AuZn (P-6m2, hexagonal) by HSE06 hybrid DFT -> mean density of states in a window of roughly ±0.2 eV centred on E<sub>F</sub> 0.336 states/eV per atom